Computed values

[HSE06-D3(BJ) on r2SCAN+rVV10 geometries] ML ZrSe2/ML In2S3 vdW heterostructure (In2S3 in the polar α-In2Se3 phase), 1×1 cell on a 1×1 polar layer, mismatch taken up by the polar layer, as its dipole flips from pointing away from ZrSe2 to pointing at it (remark: not checked against measurements): change in electrostatic potential difference (top vacuum minus bottom vacuum) = 3.405 V
[r2SCAN+rVV10] monolayer HfSe2 on a polar monolayer of α-In2Se3-type In2S3, 1×1 on 1×1 cells, the polar layer strained to fit, as the polar layer's dipole switches from away from HfSe2 to toward it (remark: not checked against measurements): change in electrostatic potential difference (top vacuum minus bottom vacuum) = 3.293 V
[optB86b-vdW] ML PtSe2/ML Al2Se3 vdW heterostructure (Al2Se3 in the polar α-In2Se3 phase), 1×1 cell on a 1×1 polar layer, mismatch taken up by the polar layer, as its dipole flips from pointing away from PtSe2 to pointing at it (remark: not checked against measurements): change in electrostatic potential difference (top vacuum minus bottom vacuum) = 3.547 V, atom-averaged electrostatic potential shift, PtSe2 minus polar layer = 1.769 V